Computed values

## rock salt lead(II) selenide, Bi substituting for Pb, with 12.5% bismuth
HSE06 results
remark: doubtful
net spin moment of the cell: 0.000 μB
largest spin moment on one atom: 0.000 μB

## Zn2CdS3 (I-4m2), As substituting for S (next to 2 Cd and 2 Zn), on 1 of 15 sublattice sites
PBEsol results
net spin moment of the cell: 1 μB
largest spin moment on one atom: 0.209 μB

## Li2PbMgP2O8 (P-3), N substituting for O (2-fold site), 4.17% N
revPBE+D3(BJ) results
net spin moment of the cell: 1 μB
largest spin moment on one atom: 0.520 μB

## ZnCdMg6O8 (P2/m), neutral Mg vacancy (site 4 of 4), 32-atom supercell
PBEsol results
net spin moment of the cell: 2 μB
largest spin moment on one atom: 0.187 μB

## SnFe2MgO6 (R3), Bi substituting for Mg, on 1 of 4 sublattice sites
PBEsol results
remark: doubtful
net spin moment of the cell: 0.217 μB
largest spin moment on one atom: 3.654 μB

## Al10MoW (P312), Fe substituting for Al (site 5 of 5), on 1 of 40 sublattice sites
PBE results
remark: doubtful
net spin moment of the cell: 2.71 μB

## Al4Se3S (P3m1), Cd substituting for Al (site 3 of 4), on 1 of 16 sublattice sites
PBE+D3(BJ) results
remark: doubtful: the moment doesn't fit the electron count, so bands are partly filled on this k-mesh
net spin moment of the cell: 0.556 μB
largest spin moment on one atom: 0.020 μB

## TiS3 (titanium trisulfide) (P2_1/m), N substituting for S (site 2 of 3), on 1 of 24 sublattice sites
LDA results
remark: doubtful: the moment doesn't fit the electron count, so bands are partly filled on this k-mesh
net spin moment of the cell: 0.785 μB
largest spin moment on one atom: 0.107 μB

## RuCoSi2 (P21), neutral Co vacancy, 32-atom cell
PBEsol results
remark: doubtful
net spin moment of the cell: 3.312 μB

## Ag3CuI4 (P-43m), neutral H interstitial, 32-atom cell
vdW-DF-C09 results
remark: doubtful: the moment doesn't fit the electron count, so bands are partly filled on this k-mesh
net spin moment of the cell: 0.763 μB
largest spin moment on one atom: 0.087 μB

## MgCaC4 (Cm), neutral C vacancy (site 4 of 4), 24-atom supercell
PBE results
net spin moment of the cell: 2 μB

## AlInO3 (R-3), N substituting for O, on 1 of 24 sublattice sites
LDA results
net spin moment of the cell: 1 μB
largest spin moment on one atom: 0.803 μB

## Zr2GeSiO8 (I-4), neutral Zr vacancy (site 1 of 2), 24-atom supercell
RPBE results
net spin moment of the cell: 4 μB
largest spin moment on one atom: 0.504 μB

## K2BrCl (P4/mmm), neutral K vacancy (next to 2 Br and 4 Cl), 32-atom supercell
WC results
remark: doubtful: the moment doesn't fit the electron count, so bands are partly filled on this k-mesh
net spin moment of the cell: 0.693 μB
largest spin moment on one atom: 0.121 μB

## α-lead(II) fluoride, In substituting for Pb, with 12.5% indium
LDA results
net spin moment of the cell: 1 μB
largest spin moment on one atom: 0.423 μB

## NaH (I4/mmm), neutral Na vacancy, under +0.5% of biaxial strain in the (001) plane, 32-atom cell
PBEsol results
net spin moment of the cell: 1 μB
largest spin moment on one atom: 0.025 μB

## GaAl5P6 (Cm), neutral Al vacancy (site 2 of 5), 36-atom cell
PBEsol results
remark: doubtful: the moment doesn't fit the electron count, so bands are partly filled on this k-mesh
net spin moment of the cell: 1.228 μB
largest spin moment on one atom: 0.179 μB

## MoWO6 (P2_1/m), N substituting for O (site 2 of 6), with 8.33% nitrogen
LDA results
remark: doubtful
net spin moment of the cell: 0.144 μB
largest spin moment on one atom: 0.070 μB

## ZnCaF4 (Cmmm), Al substituting for Ca, on 1 of 4 sublattice sites
LDA results
remark: doubtful
net spin moment of the cell: 0.000 μB
largest spin moment on one atom: 0.000 μB

## GeSi2N4 (P21/m), neutral Si vacancy (site 2 of 2), 28-atom cell
PBE+D3(BJ) results
remark: doubtful
net spin moment of the cell: 4 μB

## AgLiCl2 (R-3m), neutral Ag vacancy, 28-atom supercell
PW91 results
remark: doubtful
net spin moment of the cell: 0.002 μB
largest spin moment on one atom: 0.000 μB

## Zn3SSeTe (P3m1), Sb substituting for Se, on 1 of 4 sublattice sites
LAK results
remark: doubtful: the moment doesn't fit the electron count, so bands are partly filled on this k-mesh
net spin moment of the cell: 0.556 μB
largest spin moment on one atom: 0.131 μB

## NiCs2O2 (I4/mmm), neutral Ni self-interstitial, 25-atom supercell
PBEsol results
net spin moment of the cell: 10 μB
largest spin moment on one atom: 1.326 μB

## ZnMgO2 (P3m1), Ag substituting for Mg (site 2 of 2), on 1 of 8 sublattice sites
PBE results
net spin moment of the cell: 1 μB
largest spin moment on one atom: 0.317 μB

## AlGa2In3P6 (P3m1), Hg substituting for Ga (site 1 of 2), on 1 of 6 sublattice sites
revPBE+D3(BJ) results
remark: doubtful
net spin moment of the cell: 0.326 μB
largest spin moment on one atom: 0.082 μB

## Bi2Sb2S3Te3 (Cm), Sn substituting for Bi (next to 6 S), on 1 of 6 sublattice sites
r2SCAN+D3(BJ) results
remark: doubtful
net spin moment of the cell: 0.333 μB
largest spin moment on one atom: 0.065 μB

## ScGe2SbTe5 (P3m1), neutral Sb vacancy, 36-atom supercell
PBE+rVV10L results
remark: doubtful: the moment doesn't fit the electron count, so bands are partly filled on this k-mesh
net spin moment of the cell: 0.531 μB
largest spin moment on one atom: 0.037 μB

## TaNbO5 (P2/m), As substituting for O (site 5 of 6), 10% As
MS2 results
remark: doubtful
net spin moment of the cell: 0.143 μB
largest spin moment on one atom: 0.051 μB

## 2H-SnS2 (P-3m1), Sb substituting for Sn, 1 in 9
PBE+D3(BJ) results
remark: doubtful
net spin moment of the cell: 0.480 μB
largest spin moment on one atom: 0.065 μB

## In2Zn2MgO6 (R3m), N substituting for O (next to 1 In and 3 Zn), with 16.7% nitrogen
r2SCAN+rVV10 results
remark: doubtful: the moment doesn't fit the electron count, so bands are partly filled on this k-mesh
net spin moment of the cell: 0.801 μB
largest spin moment on one atom: 0.319 μB

## W2SSe3 (P3m1), Fe substituting for W (next to 6 Se), with 12.5% iron
WC results
net spin moment of the cell: 2 μB
largest spin moment on one atom: 1.860 μB

## cubic spinel zinc indate, neutral Zn vacancy, 28-atom supercell
PBEsol results
net spin moment of the cell: 2 μB
largest spin moment on one atom: 0.350 μB